{"formula": "TaZnGa2", "sg": "P4/mmm", "xc": "r2SCAN", "mean atomic volume [Å3/atom]": 15.3}
{"formula": "Mo4AuN2", "sg": "P63/mmc", "xc": "r2SCAN", "mean atomic volume [Å3/atom]": 12.7}
{"formula": "ULiO3Cl", "sg": "Imma, #74", "xc": "r²SCAN+rVV10", "mean atomic volume [Å3/atom]": 18.3}
{"formula": "Ca14KB5N15", "sg": "P4/m, #83", "xc": "r2SCAN", "mean atomic volume [Å3/atom]": 14.8}
{"formula": "Ba3PbZrS6", "sg": "R-3c", "xc": "r2SCAN", "mean atomic volume [Å3/atom]": 28.0}
{"formula": "AlGaZnSiN4", "sg": "Pc, #7", "xc": "HSE06", "mean atomic volume [Å3/atom]": 10.6}
{"formula": "TlNi2GeO3(AsO4)", "sg": "R-3", "xc": "r²SCAN+U+rVV10", "mean atomic volume [Å3/atom]": 12.5}
{"formula": "ScRb3TeO6", "sg": "R-3c, #167", "xc": "r2SCAN", "mean atomic volume [Å3/atom]": 17.5}